Simulation summary

At the r2SCAN meta-GGA level, a periodically ordered alloy containing 1 C_P per 8 P lattice sites in indium phosphide (F-43m) (In8P7C (F-43m), uncharged cell, stretched in the [111] direction with all other strains free to relax) shows a lateral strain in the [1-10] direction at 1% elongation of -0.3 %, a lateral strain in the [1-10] direction at 2.5% elongation of -0.6 %, a lateral strain in the [1-10] direction at 5% elongation of -1.2 %, a lateral strain in the [1-10] direction at 7.5% elongation of -1.8 %, a lateral strain in the [1-10] direction at 10% elongation of -2.1 % and a lateral strain in the [1-10] direction at 12.5% elongation of -2.4 %.

At the transition-state theory on optB88-vdW//r²SCAN+rVV10 level, the reaction [C5H4N]* + Ru(tmm)(CO)3 → [C5H4N]Ru(tmm)(CO)2* + CO (Ru(tmm)(CO)3 = tricarbonyl(trimethylenemethane)ruthenium) at a full inhibitor layer of pyridine (bound by pyridine → C5H4N* + H*; 3.8 per nm²), less one molecule per cell, on bare C54-phase TiSi2(001) (at a gas pressure of 10 Pa, in a 1.57 nm² simulation cell) (remark: not checked against measurements; a structure isn't fully relaxed; an upper limit; from a constrained structure, not a true saddle; the final products' energy is unknown; the slab has a lower form; the true top may be higher; with estimated vibrations) shows a log10 of the net rate per site in s⁻¹ at 150 °C, for this reaction in the absence of competing ones of -22.8, a log10 of the net rate per site in s⁻¹ at 250 °C, for this reaction in the absence of competing ones of -18.9 and a log10 of the net rate per site in s⁻¹ at 350 °C, for this reaction in the absence of competing ones of -16.2.

At the DFT-LDA level, wurtzite Al0.83Sc0.17N doped with 2.08% La on the cation sites (stress-free, single Al39Sc8LaN48 special quasirandom structure, collective polarization reversal through the hexagonal-BN-like intermediate) (remark: not checked against measurements) shows a polarisation switching barrier of 129.9 meV per formula unit, an energy of the switched state relative to the initial state, with the dopant sites unchanged of 2.4 meV per formula unit and a ½ΔP on switching, c-axis component of 123.3 μC cm⁻².

At the RPBE on r²SCAN geometries level, vacancy-mediated migration of gold in nickel monosilicide (Pnma) (Si-site species + V_Si pair, cell setting b < a < c, chemical-potential range cut off by elemental precipitation or spontaneous vacancies, stability against other compounds not imposed) (remark: the same calculation in r2SCAN missed its lab check; diffusion in real samples may be far faster) shows an activation energy of diffusion with equilibrium vacancies, Ni-rich of 1.90 eV and an activation energy of diffusion with equilibrium vacancies, Si-rich of 2.83 eV.

According to r²SCAN ΔSCF on r²SCAN+rVV10 geometries, a C atom (in C8H24N4Ta; bonded to 3 H and N; one of 8 alike) of reacted Ta(NMe2)5 (split into C8H24N4Ta (on Co and Si) and C2H6N (on Si)) on Si-terminated bare CoSi2(111) surface (outermost trilayer Si-Co-Si) (at a coverage of 0.91/nm²) (remark: its lab check passed, but had no case like this; other products may be lower) has a C 1s core-level binding energy relative to E_F (calibrated against one experimental peak) of 285.35 eV.

According to r²SCAN+rVV10, interstitial silicon in α-germanium telluride (R3m) (remark: the spin is unsure; a lower state may be missing; this charge state isn't settled) has a m_loc(Si), q = +1, PAW-sphere projection of 0.06 μ_B and a m_loc(Si), q = -1, PAW-sphere projection of 0.04 μ_B.

At the RPBE//rev-vdW-DF2 level, RhH(PF3)3 adsorbed on Rh(111) (remark: the same calculation in rev-vdW-DF2 missed its lab check) shows a formation energy relative to Rh(s), HF(g), PH3(g) and H2(g) of -4.96 eV.

At the DD-r²SCAN level, interstitial F next to interstitial H in monoclinic HfO2 (P21/c) (net spin 1 μB at charge +1 and 0 μB at charge 0) (remark: from an extrapolated curve; such values missed their lab check) shows an E_rel (q = +1, from the q = 0 geometry) of 1.52 eV and a HR factor, q = +1, starting at the q = 0 geometry of 47.

At the r2SCAN meta-GGA level, a Ga atom (with a share of the trapped electrons; neighbours O at 1.87, 1.93, 1.97 and 2.28 Å; nearest metal Ga at 2.51 Å; 1.59 Å from the defect) at an O vacancy (charge 0; the missing O was bonded to 1 In and 2 Ga; nearest metals Ga at 1.6 Å, Ga at 1.8 Å, In at 2.3 Å, Zn at 2.9 Å and Zn at 3.0 Å) in amorphous InGaZnO4 (remark: such values missed their lab check; a learned potential made the glass) shows a ⁷¹Ga C_Q of -23.8 MHz and a η_Q of 0.61.

At the r²SCAN+rVV10 level, monoclinic (P21/c) Hf0.5Zr0.5O2 with Ti on 6.25% of the cation sites (clamped to the polar phase's (111) plane at +1% biaxial strain, in its own lowest orientation, one quasi-random Hf15Zr15Ti2O64 cell) (remark: not checked against measurements) shows a relative energy with respect to the ferroelectric Pca2_1 film of 19.4 meV per formula unit.

At the HSE06-D3(BJ)//r²SCAN+rVV10 level, (2,4-dimethylpentadienyl)(ethylcyclopentadienyl)ruthenium adsorbed on a full inhibitor layer of acetic acid (bound by AcOH + OH* → C2H3O2* + H2O; 3.4 per nm²) on amorphous SiO2 surface with an OH density of 4.1 nm⁻² (supercell area of 1.45 nm²) (remark: not checked against measurements; crowded by its periodic images; one patch of a glass that a learned potential made; the slab has a lower form) shows a ΔE_ads for the molecularly adsorbed state (negative = stable) of -0.80 eV.

At the r2SCAN meta-GGA level, a Zn atom (neighbours O at 1.94, 1.96 and 1.98 Å; H at 1.72 and 1.82 Å; nearest metal Ga at 3.05 Å; 1.72 Å from the defect) at an O vacancy holding two H (charge +1; as two H on metals; the missing O was bonded to 2 Ga and 1 Zn; nearest metals Ga at 1.7 Å, Zn at 1.8 Å, Ga at 2.9 Å, Zn at 3.5 Å and Zn at 3.5 Å) in amorphous Ga-Zn oxide (Ga:Zn = 1:5) (remark: a learned potential made the glass; this form is never the stable one in HSE06) shows a site-projected s spin magnetisation (PAW sphere) of -0.015 electrons, an atomic p spin population (PAW sphere) of -0.005 electrons and a n_d↑ − n_d↓ in the atom's PAW sphere of 0.094 electrons.

According to HSE06 on r²SCAN geometries, an O atom (bonded to 2 Ga and 1 Zn; 3.44 Å from the defect) at an O vacancy (charge 0; the missing O was bonded to 1 In, 1 Ga and 2 Zn; nearest metals Zn at 1.8 Å, Ga at 2.1 Å, In at 2.5 Å, Zn at 2.6 Å and Zn at 2.9 Å) in amorphous multicomponent oxide with In, Ga and Zn cations in a mole ratio of 1:1:2 (remark: such values missed their lab check; a learned potential made the glass) has a C_Q(¹⁷O) of 5.10 MHz.

At the r²SCAN+rVV10 level, the ligand transfer F* + BCl3 → Cl* + BFCl2, which hands Cl to a top Al atom (originally bonded to 3 O and 3 F) on fluorinated α-Al2O3(0001) with 15.3×10¹⁴ F/cm² (cell area 1.37 nm²) (remark: not checked against measurements; a surface atom is also pulled from its site) shows an energy change from the separated reactants to the products as adsorbed, desorption not included of 1.79 eV.

According to DFT (PBEsol), the vacancy–carbon complex (V_N–C_N) in titanium nitride (most stable configuration on the diffusion path) (remark: a rival form or path lies close; not checked against measurements) has an Ω_rel of 0.8 Å3.

At the LDA on r²SCAN geometries level, the intrinsic stacking fault (ISF) on (111) in zinc selenide (F-43m) (2% biaxial tensile strain in the plane) (remark: not checked against measurements) shows a fault energy per unit area of 29.9 mJ/m².